* NiTh (Pnma, no. 62): DFT (r2SCAN) permittivity at 633 nm (ε1) -6.1, permittivity at 633 nm (ε2) 24